Simulation summary

ordered Hf0.5Zr0.5N (No. 123), (110) surface plane by r²SCAN => work function 2.10 eV
kesterite-type copper magnesium tin selenide by a fit to the RPA's screening (on r²SCAN's bands) => inverse range of the screening 1.17 Å⁻¹
kilchoanite (tricalcium disilicate), (100) surface plane by r²SCAN => surface energy 2.84 J/m²
Co2 Mg1 Mn2 O8 (No. 44), start: r²SCAN by DFT (r²SCAN) => band gap of the r2SCAN run from which G0W0 starts 1.38 eV
zinc-blende beryllium polonide (No. 216) by r²SCAN+rVV10 => volume 25.0 Å³ per atom
Ag3 Au2 Sn1 (No. 70), (012) surface plane by r²SCAN => work function 4.56 eV
Fe5 Ge3 Mn1 (No. 162) by r²SCAN => shear modulus 32 GPa, Young's modulus 88 GPa
ordered Mg0.75Zn0.25S (No. 215) by r²SCAN => lattice thermal conductivity in its best direction at 300 K by the Boltzmann equation in r2SCAN 17.73 W/(m K), rise in the lattice thermal conductivity in r2SCAN at 300 K with one isotope of each element 5.28 %
SrBi2Te4 (R-3m) by r²SCAN+rVV10 => shear modulus 19 GPa, Young's modulus 46 GPa
B6 Hf3 Nb2 (No. 65), (131) surface plane by r²SCAN => work function 4.02 eV
Bi1 Sb3 Te6 (No. 160) by AMSET without the carriers' screening of phonons (r²SCAN's bands fitted to HSE06's, with spin-orbit coupling) => mobility of electrons at 600 K by AMSET 110 cm²/(V s), peak power factor with electrons at 600 K by AMSET 20.8 μW/(cm K²), Seebeck coefficient with 10¹⁹ electrons per cm³ at 600 K by AMSET -33 μV/K, peak figure of merit with electrons at 600 K for an assumed lattice 0.42, mobility of electrons at 600 K by AMSET along the second-best axis 127 cm²/(V s), rate at which polar phonons scatter electrons in the pure crystal at 600 K 66.7 per ps
K1 O7 V3 (No. 12) by r²SCAN => lowest optical vibration 86 cm⁻¹
In2 Sn1 Y1 (No. 123) by PBEsol => net magnetic moment 0.00 μB per atom
B6 Nb2 Ti3 (No. 65) by r²SCAN => ratio of the second-greatest to the greatest of the three principal plasma energies 0.70, share of sunlight that a flat surface absorbs 47 %, transmittance of daylight through a film 10 nm thick 24 %, plasmonic quality −ε1/ε2 at 633 nm 0.00, reflectance at 633 nm 48 %, contrast of the reflectance between polarisations at 633 nm 4 points
C3 Cr2 Dy2 (No. 12) by r²SCAN => shear modulus 78 GPa, Young's modulus 200 GPa
Y3TaO7 (C2221) by Boltzmann equation in the hybrid HSE06 => share of the lattice thermal conductivity that is tunnelling between modes at 300 K by the Boltzmann equation in HSE06 22.43 %, ratio of the best direction's lattice thermal conductivity to the worst's at 300 K by the Boltzmann equation in HSE06 1.47, lattice thermal conductivity in its worst direction at 300 K by the Boltzmann equation in HSE06 2.46 W/(m K), mean width of the phonons, as a share of their frequency, at 300 K by the Boltzmann equation in HSE06 3.66 %, mean lattice thermal conductivity in HSE06 at 300 K 2.88 W/(m K)
ordered Hf0.5Zr2.5N2 (No. 12) by r²SCAN => shear modulus 95 GPa, Young's modulus 245 GPa
As4 Be1 Sn2 Zn1 (No. 82) by r²SCAN's bands fitted to HSE06's (with spin-orbit coupling) => band gap of the bands used, in HSE06 with spin-orbit coupling 1.10 eV
Fe3 Ga1 Sc2 (No. 166) by r²SCAN => formation energy -0.29 eV per atom
Fe3 Ni13 (No. 229) by r²SCAN+DMFT at 600 K with a fixed double counting (remark: sensitive to the assumed scattering) => paramagnet's power factor at 600 K by DMFT 14.2 μW/(cm K²)
B19 WIr (Pmma) by r²SCAN => bulk modulus 359 GPa
As1 Gd3 O7 (No. 62) by HSE06, on the structure from r²SCAN, of the electrons alone, at long wavelengths => birefringence 0.033, refractive index 2.006
Bi2 O6 Sr1 (No. 162) by r²SCAN, without spin-orbit coupling, averaged at 300 K, over all directions => mean hole mass 5.31 mₑ
C1 Cr2 La1 Si2 (No. 123) by r²SCAN, from the optical spectrum => plasma energy of the free electrons 2.19 eV
Co2 Ga3 Tm1 (No. 191) by r²SCAN (remark: 4f moments left out) => net magnetic moment 0.00 μB per atom
EuIrZn2 (Cmcm) by r²SCAN => largest atomic moment 6.68 μB, magnetisation 0.00 T, size of the spin polarisation at Fermi level 0.00 %, lead of parallel spins over the best other order -10 meV per magnetic atom
tungsten trioxide (No. 129) by r²SCAN's bands fitted to HSE06's (with spin-orbit coupling) => band gap of the bands used, in HSE06 with spin-orbit coupling, negative for an overlap 1.69 eV
rubidium sulfide (No. 62) by perturbation theory for the Raman spectrum (r²SCAN, on rev-vdW-DF2's modes) => share of the strongest Raman line in the spectrum's area 17 %
As1 F6 In1 (No. 148) by HSE06 => theoretical least direct gap 4.69 eV
Ni15 Sb1 Zn4 (No. 123) by r²SCAN => formation energy -0.10 eV per atom
Al1 Ca3 Zn1 (No. 63), (041) surface plane by r²SCAN+rVV10 => surface energy 0.67 J/m²
YGeH (Cmcm) by r²SCAN => formation energy -0.81 eV per atom